Calculated properties

With hybrid DFT (HSE06), we obtain for the zirconium gallium selenide ZrGaSe (space group P4/nmm) a near-Fermi-level density of states (DOS, window half-width ≈ 0.4 eV) of 0.335 states/eV per atom. Calculations on intermetallic Ru3IrNiAl5 (space group P4mm) with AM05 yield a near-Fermi-level density of states (DOS, window half-width ≈ 0.4 eV) of 0.509 states/eV per atom. With HSEsol, we obtain for ordered PdGe0.25Si0.75 (space group Pm) a near-Fermi-level density of states (DOS, window half-width ≈ 0.4 eV) of 0.226 states/eV per atom. With DFT-LDA, we obtain for Bi substituting for Si in FeAl3Si2 (space group Pbcn) (1 in 8) a near-Fermi-level density of states (DOS, window half-width ≈ 0.4 eV) of 0.241 states/eV per atom. With DFT (PBEsol), we obtain for Al-site Si in intermetallic Fe5Al3 (space group Im-3m) (site fraction 1/12) a near-Fermi-level density of states (DOS, window half-width ≈ 0.4 eV) of 0.979 states/eV per atom, a degree of spin polarisation around EF of -24.25 %, a total magnetization of the cell of 16.02 μB and a largest atomic spin magnetic moment of 2.173 μB. With hybrid DFT (HSE06), we obtain for a neutral Y interstitial in Y3Sb (space group P1) (32-atom cell) a near-Fermi-level density of states (DOS, window half-width ≈ 0.4 eV) of 0.791 states/eV per atom. Calculations on Nb substituting for Hf (site 1 of 3) in HfTaC2 (space group P3m1) (1 in 9) with hybrid DFT (HSE06) yield a near-Fermi-level density of states (DOS, window half-width ≈ 0.4 eV) of 0.204 states/eV per atom. Calculations on a neutral vacant Sc site in ordered ScGa2.5Al0.5 (space group Pbam) (calculated in a cell of 32 atoms) with DFT (PBEsol) yield a near-Fermi-level density of states (DOS, window half-width ≈ 0.4 eV) of 0.364 states/eV per atom. Calculations on intermetallic Sc6NiZn5 (space group Cmmm) with DFT-LDA yield a near-Fermi-level density of states (DOS, window half-width ≈ 0.4 eV) of 0.842 states/eV per atom. Calculations on the yttrium palladium zinc silicide Y2Pd4ZnSi3 (space group P-4m2) with DFT (PBEsol) yield a near-Fermi-level density of states (DOS, window half-width ≈ 0.4 eV) of 0.524 states/eV per atom. Calculations on a neutral Pd-on-Sc antisite in ScPtPdZn (space group I-4m2) (32-atom cell) with DFT (r2SCAN) yield a near-Fermi-level density of states (DOS, window half-width ≈ 0.4 eV) of 0.331 states/eV per atom. Calculations on vanadium-site Sb in vanadium molybdenum nitride VMoN2 (space group P-6m2) (site fraction 1/9) with rev-vdW-DF2 yield a near-Fermi-level density of states (DOS, window half-width ≈ 0.4 eV) of 0.479 states/eV per atom.